Simulation summary

We ran AK13 on a nitrogen substitutional on oxygen (NO) (next to 1 Ge) in tetragonal Ge1 O8 Si1 U2 (I-4, tetragonal) (6.25% N) and found that its computed widest gap in the density of states around E_F is 1.122 eV and its computed HOMO-LUMO energy gap ΔE_HL is 0.025 eV.